{"formula": "YSc₂AlC", "sg": "No. 123", "xc": "GGA-PBEsol", "elastic stiffness coefficient c33 [GPa]": 222.3, "elastic stiffness coefficient c44 [GPa]": 67.92, "Poisson's ratio (Hill)": 0.187, "isotropic aggregate V_P [km s⁻¹]": 7.346, "v_t (polycrystal) [km s⁻¹]": 4.559, "θ_D^el [K]": 556.5}
{"formula": "VTi₂Si₂C₅", "sg": "No. 156", "xc": "GGA-PBEsol", "elastic stiffness coefficient c33 [GPa]": 298.1, "elastic stiffness coefficient c44 [GPa]": 34.22, "largest local spin magnetic moment μ_spin [μ_B]": 0.041, "Poisson's ratio (Hill)": 0.352, "isotropic aggregate V_P [km s⁻¹]": 8.537, "v_t (polycrystal) [km s⁻¹]": 4.076}